tetragonal Cs2SnCdI6 (cesium tin cadmium iodide) in No. 83, +0.75% (100) biaxial strain by AM05 => theoretical Eg 0.74 eV